DFT results

hexagonal SrCuBi [P63/mmc, #194], element: Cu; r2SCAN, with a core hole; average Cu 2p3/2 core-electron binding energy (CEBE) in the core-hole approach: 933.56 eV; site-to-site spread in Cu 2p3/2 binding energy (max − min): 0.00 eV
tetragonal SrCuN [P42/mmc, #131], element: Cu; r2SCAN, with a core hole; average Cu 2p3/2 core-electron binding energy (CEBE) in the core-hole approach: 933.31 eV; site-to-site spread in Cu 2p3/2 binding energy (max − min): 0.00 eV